{"formula": "Cr2WNi9", "sg": "P-3m1, no. 164", "xc": "MACE-MPA-0 (machine-learned potential)", "volume [Å³/atom]": 11.6}
{"formula": "YTe", "sg": "P4/nmm", "xc": "PBEsol", "phonon-limited resistivity at 300 K [μΩ cm]": 30.3}